1. KNi2TeSe (space group Cmcm): LAK (remark: doubtful: it includes the strain energy of another functional's geometry) energy relative to the composition-weighted average of KNi₂Te₂ and KNi₂Se₂ in their I4/mmm forms 1.069 meV atom⁻¹